## H interstitial in an Pt(111)/amorphous HfO₂/Pt(111) stack, at interface 1, 1.9 Å away from the last atomic plane of the electrode, 9.9×10¹³ cm⁻²
LAK results
remark: one site in one model; run without spin; only its sign was checked against measurements
electron barrier shift (positive for an increase in effective work function): -0.17 eV

## amorphous InGaZnO4 (cooled at 270 K/ps), O atom (bonded to 1 In, 2 Ga and 1 Zn; 3.75 Å from the defect) at an O vacancy holding two H (charge 0; as two H on metals; the missing O was bonded to 2 In and 2 Ga; nearest metals Ga at 1.8 Å, In at 2.1 Å, Ga at 2.4 Å, In at 2.5 Å and In at 3.6 Å)
DFT (r2SCAN) results
remark: such values missed their lab check; a learned potential made the glass
¹⁷O quadrupole coupling C_Q (eQV_zz/h): -2.69 MHz
EFG asymmetry parameter η: 0.49

## a-In–Ga–Zn–O with cation ratio In:Ga:Zn = 5:1:3, Zn atom (bonded to 5 O at 1.98 to 2.08 Å), defect-free quenched configuration #4
r2SCAN with semicore states results
remark: such values missed their lab check; a learned potential made the glass
nuclear quadrupole coupling constant C_Q of ⁶⁷Zn: 21.9 MHz

## zinc-blende ZnSe [F-43m], interstitial Na, with the pure elements as reservoirs
r2SCAN with HSE06 band edges results
remark: a lower state may be missing; not checked against measurements
formation energy (EF = Eg/2): -0.21 eV
stable charge state q at midgap EF: 1 e

## an adlayer of NO on Rh(211), 1.07 nm² cell
RPBE//rev-vdW-DF2 results
average adsorption energy per adsorbate at a coverage of 0.9 nm⁻² (negative if bound): -2.37 eV
average adsorption energy per adsorbate at a coverage of 3.7 nm⁻² (negative if bound): -2.30 eV
average adsorption energy per adsorbate at a coverage of 5.6 nm⁻² (negative if bound): -2.17 eV
average adsorption energy per adsorbate at a coverage of 7.5 nm⁻² (negative if bound): -2.05 eV
average adsorption energy per adsorbate at a coverage of 9.4 nm⁻² (negative if bound): -1.90 eV
average adsorption energy per adsorbate at a coverage of 11.2 nm⁻² (negative if bound): -1.78 eV

## the reaction CoCp(CO)2* → CoCp(CO)* + CO* on Co(0001)
harmonic transition-state theory on optB88-vdW//rev-vdW-DF2 results
remark: the same calculation in rev-vdW-DF2 missed its lab check on barriers
200 °C forward rate constant, log10(k/s⁻¹): 11.7
300 °C forward rate constant, log10(k/s⁻¹): 12.0
400 °C forward rate constant, log10(k/s⁻¹): 12.1
log10 kb (s⁻¹ per site, unit coverages) at 300 °C: 7.7
reactive sticking coefficient at 300 °C (log10): 0.0

## C2H2 adsorbed on N-terminated ε-TaN(10-11)
detailed balance with unit sticking on r2SCAN+rVV10//rev-vdW-DF2 results
remark: the same calculation in rev-vdW-DF2 missed its lab check on binding energies
log10 of the desorption rate constant in s⁻¹ at 200 °C: -24.6
log10 of the desorption rate constant in s⁻¹ at 300 °C: -17.4
log10 of the desorption rate constant in s⁻¹ at 400 °C: -12.3

## α-cristobalite SiO₂(101) with a single-silanol density of 4.9 nm⁻², band of the Si-O stretch of OH bonded to Si (mixed with the motion of the slab's own bonds; the lower in wavenumber of 2 such; one mode per cell) at the reacting site after the step O-H* + SiPh(OMe)3 → O-SiPh(OMe)2* + MeOH, lateral cell size 1.6 nm²
rev-vdW-DF2 results
remark: the product may have lower forms
⟨d⟩ of the stretching bonds: 1.631 Å

## reaction Al(CH3CH(CH2)CH3)2(dmap)* → Al(CH3CH(CH2)CH3)(dmap)* + CH3CH(CH2)CH3* on Al-terminated θ-CuAl2(001), dmap: 1-dimethylamino-2-propoxide
harmonic transition-state theory on rev-vdW-DF2 results
remark: this method missed its lab check on barriers
200 °C forward rate constant, log10(k/s⁻¹): 3.5
300 °C forward rate constant, log10(k/s⁻¹): 5.1
400 °C forward rate constant, log10(k/s⁻¹): 6.3
log10 kb (s⁻¹ per site, unit coverages) at 300 °C: 1.6
reactive sticking coefficient at 300 °C (log10): -0.1

## otherwise H-passivated (11-20) surface of 4H-SiC, cell's unreacted C-H bonds (7, held in place) around the step SiH4(g) → SiH3* + H* (at two bonded surface atoms (bare Si and bare C)), lateral cell size 1.1 nm²
PBEsol Born charges results
remark: not checked against measurements; rough, from few k-points
summed IR stretch intensity (before the step, E ⊥ surface): 1 km/mol

## amorphous Ga-Zn-O with Ga:Zn = 5:1, O atom (bonded to 2 Ga and 1 Zn; 3.61 Å from the defect) at interstitial H (charge +1; as a hydroxyl; nearest metals Ga at 2.3 Å, Ga at 2.4 Å, Ga at 2.5 Å, Ga at 2.5 Å and Ga at 3.1 Å)
HSE06 on r2SCAN geometries results
remark: such values missed their lab check; a learned potential made the glass
¹⁷O quadrupole coupling C_Q (eQV_zz/h): 5.02 MHz

## an isolated pair of neutral Br and Kr atoms, lowest electronic state found
scalar-relativistic r2SCAN results
energy of the second-lowest electron configuration found relative to the lowest at r = 2.8 Å: 0.71 eV
energy of the second-lowest electron configuration found relative to the lowest at r = 3 Å: 0.42 eV

## monoclinic HfO₂, O–O defect pair (Oᵢ–Oᵢ), lowest-energy configuration for each charge state
DFT (r2SCAN) results
remark: not checked against measurements
relaxation volume (charge state +2, electron reservoir at the VBM): 8.7 Å3
ΔV_rel (q = +2, EF = EC): 10.4 Å3
gradient of formation energy against tensile biaxial strain, (001) plane, charge +2, p-type limit (EF at VBM): -87 meV/%
formation energy change per unit tensile strain under [100] uniaxial stress, q = +2, EF at the valence band maximum: -9 meV/%

## ZrO₂:Gd (Pca2₁, 6.25% cation-site substitution, 1.56% of O sites vacant for charge balance), (001) film biaxially strained by -2%, one Zr₃₀Gd₂O₆₃ SQS, P reversal in 32 f.u., lowest path found, path unconstrained
DFT-LDA results
remark: not checked against measurements
activation barrier for ferroelectric switching: 19.2 meV per formula unit

## the gas-phase reaction SnH3(OiPr) → SnH3(OH) + propene
ωB97M-V//PBE0-D3(BJ) results
remark: not checked against measurements
single-step enthalpy barrier at 298 K: 251.7 kJ mol⁻¹
ΔG^‡ for one step at 298 K, 1 bar: 249 kJ mol⁻¹
ΔG^‡ for one step at 500 K, 1 bar: 248 kJ mol⁻¹
ΔG^‡ for one step at 700 K, 1 bar: 246 kJ mol⁻¹

## CH₃C(O)CHO/Cu(111) adsorption system
r2SCAN+rVV10//rev-vdW-DF2 results
remark: the same calculation in rev-vdW-DF2 missed its lab check
binding energy to the surface (negative if bound): -1.67 eV
E_form (ref. CH₄(g), H₂O(g), H₂(g)): 3.93 eV

## gaseous SeH(iPr), name: hydrido(isopropyl)selenium
binary-encounter-Bethe (BEB) theory on Hartree-Fock orbitals with an ωB97M-V threshold results
remark: not checked against measurements
total ionization cross section at an incident electron energy of 70 eV: 12.6 Å²
total ionization cross section at an incident electron energy of 100 eV: 12.1 Å²
total ionization cross section at an incident electron energy of 200 eV: 9.28 Å²
total ionization cross section at an incident electron energy of 500 eV: 5.31 Å²
total ionization cross section at an incident electron energy of 1000 eV: 3.18 Å²

## decomposition of molecularly adsorbed CO to surface-bound C and O on the ruthenium (0001) face with a pre-existing O adlayer of 11.8 atoms/nm², simulation cell of 1.02 nm² in the surface plane
harmonic transition-state theory on rev-vdW-DF2 results
remark: this method missed its lab check on clean surfaces' barriers
200 °C forward rate constant, log10(k/s⁻¹): -29.2
300 °C forward rate constant, log10(k/s⁻¹): -22.1
400 °C forward rate constant, log10(k/s⁻¹): -17.1
log10 kb (s⁻¹ per site, unit coverages) at 300 °C: -1.3
base-10 logarithm of the reaction probability per incident gas molecule at 300 °C, if not blocked by the layer: -24.0

## NiSi₂ (nickel silicide) [Fm-3m], slip by 1/2[1-10] on the (110) plane, interplanar spacing 1.90 Å at the slip plane
PBEsol on r2SCAN geometries results
remark: not checked against measurements
unstable stacking-fault energy, relaxed only along the normal: 1600 mJ/m²

## amorphous In-Ga oxide (In:Ga = 1:5), Ga atom (bonded to 4 O at 1.83 to 1.86 Å) (the 3rd highest in coupling of 3 such), defect-free, quenched sample 2
HSE06 on r2SCAN geometries results
remark: such values missed their lab check; a learned potential made the glass
C_Q (e²qQ/h) of ⁷¹Ga: -19.0 MHz

## a free-standing (001) film of 6 cation layers cut from polar orthorhombic (Pca21) ZrO2, polar axis c, with 1 H2O taken up on each face and 1 × (H⁺ taken off on the positive face and H⁺ added on the negative face) per 27 Å² cell
r2SCAN on r2SCAN+rVV10 geometries results
remark: not checked against measurements; sensitive to the arrangement of H
vacuum level difference between the polar faces (positive minus negative): 0.95 eV

## a C dangling bond (backed by three C, a C on a Si site of the top layer) with added H near the interface of SiO2 on the polar faces of 4H-SiC (model 4), 1.1 Å into the 4H-SiC from interface 1, the Si face, (0001), of 4H-SiC against SiO2
HISS results
remark: one site in one model; a lower structure may be missing; the same calculation in HSE06 missed its lab check
detachment energy of hydrogen as a free atom, with the charge state staying at 0: 4.13 eV
energy released on capture of an isolated hydrogen atom from vacuum (EF − EV = 0 in 4H-SiC): 2.46 eV
energy released on binding a free H atom with the Fermi level in the middle of the 4H-SiC band gap: 4.13 eV
binding energy relative to an isolated H atom with the Fermi level at the conduction band minimum of 4H-SiC (positive = bound): 4.13 eV

## gaseous Co(NH2)⁻, anion of: amidocobalt
ωB97M-V//ωB97X-D3(BJ) results
multiplicity of the electronic ground state: 4

## solid Si3O3Cl6 (SMILES Cl[Si]1(Cl)O[Si](Cl)(Cl)O[Si](Cl)(Cl)O1), P-1 molecular crystal with 2 formula units in the primitive unit cell
PBE0-D4//rev-vdW-DF2 results
remark: the same calculation in rev-vdW-DF2 missed its lab check on differences between like compounds
static sublimation energy without vibrational contributions: 92.3 kJ mol⁻¹
subl. enthalpy (298 K): 87.7 kJ mol⁻¹
D4 London dispersion contribution to the sublimation energy (no vibrations): 107.9 kJ mol⁻¹